Simulation summary

With HSE, we obtain for O incorporated on the F sublattice in RbScHgF6 (P312) (x_O = 2.78%) (remark: doubtful: the result may have an error that comes from the set-up or the analysis) a mean dopant–nearest-neighbour distance of 2.101 Å.
Calculations on S incorporated on the O sublattice in H4CdCN2OCl2 (P-1) (1 in every 4 substituted) with rVV10 yield a mean dopant–nearest-neighbour distance of 1.732 Å and a change in average atomic volume of 3.305 %.
Calculations on Si incorporated on the O sublattice in hexagonal delafossite ScCuO2 (x_Si = 6.25%) with r²SCAN yield a mean dopant–nearest-neighbour distance of 2.247 Å and a change in average atomic volume of 0.637 %.
With HSE, we obtain for Se substituting for O (site 3 of 4) in NaH2S2O4 (C2) (6.25% Se) a mean dopant–nearest-neighbour distance of 2.113 Å and a change in average atomic volume of 9.504 %.